DFT results

r2SCAN with HSE06 band edges gives N at the O position (N<sub>O</sub>) in β-trilithium phosphate in Pmn2<sub>1</sub> (Wyckoff position 4b at (0.21, 0.69, 0.4)) a 0–0 transition energy for electron capture starting from charge state 0 of 4.51 eV, a lattice reorganization energy λ (e⁻ capture, initial q = 0) of 1.43 eV, an average vibrational quantum for electron capture by a centre of charge 0 of 94 meV, a lower bound to the Huang-Rhys S factor for electron capture at a centre in charge state 0 of 15.2, a classical energy barrier to non-radiative electron capture by the defect in charge state 0 of 1.66 eV and a PL peak position for radiative electron capture by the 0 charge state of 3.08 eV.

r2SCAN with HSE06 band edges predicts that an In vacancy (V<sub>In</sub>) in cubic ordered In<sub>0.75</sub>Ga<sub>0.25</sub>P in P-43m (remark: further charges may be stable) has a zero-phonon line for hole capture in charge state -3 of 1.01 eV, a d<sub>FC</sub> (hole capture, initial charge state -3) of 0.09 eV, an E<sub>em</sub> (radiative h⁺ capture, initial charge -3) of 0.91 eV and a full width at half maximum of the emission band at 300 K for hole capture at charge -3 of 0.16 eV.

r2SCAN with HSE06 band edges predicts that a Bi vacancy (V<sub>Bi</sub>) in δ-BiBO (remark: further charges may be stable) has a 0–0 transition energy for electron capture starting from charge state -2 of 3.34 eV, a lattice reorganization energy λ (e⁻ capture, initial q = -2) of 1.50 eV, an average vibrational quantum for electron capture by a centre of charge -2 of 78 meV, a lower bound to the Huang-Rhys S factor for electron capture at a centre in charge state -2 of 19.1, a classical energy barrier to non-radiative electron capture by the defect in charge state -2 of 0.56 eV and a PL peak position for radiative electron capture by the -2 charge state of 1.84 eV.

r2SCAN+rVV10 with HSE06 band edges predicts that vanadium at the Al position in tetragonal Ag1 Al1 Se4 Si1 in I-4 has a zero-phonon line for hole capture in charge state -1 of 1.87 eV, a d<sub>FC</sub> (hole capture, initial charge state -1) of 0.37 eV, a mean energy of the phonons coupled to hole capture by a centre of charge -1 of 24 meV, a HR factor S, lower limit (h⁺ capture, charge state -1) of 15.5, a classical hole capture barrier from the configuration coordinate diagram (initial charge -1) of 1.54 eV and an E<sub>em</sub> (radiative h⁺ capture, initial charge -1) of 1.50 eV.

DFT-HSE06 predicts that an O vacancy (V<sub>O</sub>) in triclinic ordered Hf<sub>0.75</sub>Ti<sub>0.25</sub>O<sub>2</sub> in P-1 (2i site at (0.43, 0.66, 0.92)) (remark: further charges may be stable) has a zero-phonon line for hole capture in charge state +1 of 3.96 eV, a d<sub>FC</sub> (hole capture, initial charge state +1) of 1.41 eV, a mean energy of the phonons coupled to hole capture by a centre of charge +1 of 45 meV, a HR factor S, lower limit (h⁺ capture, charge state +1) of 31.4, a classical hole capture barrier from the configuration coordinate diagram (initial charge +1) of 1.16 eV and an E<sub>em</sub> (radiative h⁺ capture, initial charge +1) of 2.55 eV.

r2SCAN with HSE06 band edges predicts that Eu on Zn's site in Zn2GeSiN4 in P21 (site 2a at 0.08 0 0.37) has a zero-phonon line for hole capture in charge state 0 of 2.39 eV, a d<sub>FC</sub> (hole capture, initial charge state 0) of 0.39 eV, a mean energy of the phonons coupled to hole capture by a centre of charge 0 of 79 meV, a HR factor S, lower limit (h⁺ capture, charge state 0) of 4.9, a classical hole capture barrier from the configuration coordinate diagram (initial charge 0) of 2.58 eV and an E<sub>em</sub> (radiative h⁺ capture, initial charge 0) of 2.00 eV.

r2SCAN+rVV10 with HSE06 band edges predicts that a Te vacancy (V<sub>Te</sub>) in monoclinic Bi2 O10 Te2 W1 in C2/c (remark: further charges may be stable) has a 0–0 transition energy for electron capture starting from charge state 0 of 2.16 eV, a lattice reorganization energy λ (e⁻ capture, initial q = 0) of 1.58 eV, an average vibrational quantum for electron capture by a centre of charge 0 of 44 meV, a lower bound to the Huang-Rhys S factor for electron capture at a centre in charge state 0 of 35.6 and a classical energy barrier to non-radiative electron capture by the defect in charge state 0 of 0.05 eV.

r2SCAN+rVV10 with HSE06 band edges predicts that a S vacancy (V<sub>S</sub>) in monoclinic Cu2 Mg1 S1 Si1 Te3 in Cm has a zero-phonon line for hole capture in charge state -1 of 1.28 eV, a d<sub>FC</sub> (hole capture, initial charge state -1) of 0.24 eV, an E<sub>em</sub> (radiative h⁺ capture, initial charge -1) of 1.04 eV and a full width at half maximum of the emission band at 300 K for hole capture at charge -1 of 0.27 eV.

r2SCAN with HSE06 band edges predicts that an O vacancy (V<sub>O</sub>) in orthorhombic Ba1 O3 Sr2 in Immm (Wyckoff 2d, x = 0.5, y = 0, z = 0.5) (remark: further charges may be stable) has a zero-phonon line for hole capture in charge state +1 of 2.11 eV, a d<sub>FC</sub> (hole capture, initial charge state +1) of 0.62 eV, a mean energy of the phonons coupled to hole capture by a centre of charge +1 of 41 meV, a HR factor S, lower limit (h⁺ capture, charge state +1) of 15.1, a classical hole capture barrier from the configuration coordinate diagram (initial charge +1) of 0.88 eV and an E<sub>em</sub> (radiative h⁺ capture, initial charge +1) of 1.49 eV.

DD-RSH-CAM predicts that a N vacancy (V<sub>N</sub>) in β-silicon nitride (Wyckoff 2c, x = 1/3, y = 2/3, z = 0.25) (remark: further charges may be stable) has a zero-phonon line for hole capture in charge state 0 of 3.59 eV, a d<sub>FC</sub> (hole capture, initial charge state 0) of 1.11 eV, a mean energy of the phonons coupled to hole capture by a centre of charge 0 of 78 meV, a HR factor S, lower limit (h⁺ capture, charge state 0) of 14.3, a classical hole capture barrier from the configuration coordinate diagram (initial charge 0) of 1.37 eV and an E<sub>em</sub> (radiative h⁺ capture, initial charge 0) of 2.47 eV.

r2SCAN with HSE06 band edges gives Ho at the Ca position (Ho<sub>Ca</sub>) in monoclinic Ca1 Ga3 La1 S7 in P2<sub>1</sub> a zero-phonon line for hole capture in charge state -1 of 2.37 eV, a d<sub>FC</sub> (hole capture, initial charge state -1) of 1.03 eV, a mean energy of the phonons coupled to hole capture by a centre of charge -1 of 23 meV, a HR factor S, lower limit (h⁺ capture, charge state -1) of 45.4, a classical hole capture barrier from the configuration coordinate diagram (initial charge -1) of 0.44 eV and an E<sub>em</sub> (radiative h⁺ capture, initial charge -1) of 1.34 eV.

r2SCAN with HSE06 band edges predicts that the N interstitial (N<sub>i</sub>) in quartz (silicon dioxide) in P3<sub>2</sub>21 (remark: further charges may be stable) has a zero-phonon line for hole capture in charge state -1 of 4.73 eV, a d<sub>FC</sub> (hole capture, initial charge state -1) of 2.19 eV, a mean energy of the phonons coupled to hole capture by a centre of charge -1 of 73 meV, a classical hole capture barrier from the configuration coordinate diagram (initial charge -1) of 0.73 eV, an E<sub>em</sub> (radiative h⁺ capture, initial charge -1) of 2.53 eV and a full width at half maximum of the emission band at 300 K for hole capture at charge -1 of 1.00 eV.